D019 MoRh3 (No. 194), (10-11)-oriented surface, MoRh-terminated, with 2 Rh beneath / DFT-r2SCAN / tensile surface stress averaged over directions 2.8 N/m
La3Ni (Pnma), (100) surface, ending in 2 La over Ni / DFT-r2SCAN / tensile surface stress averaged over directions 0.8 N/m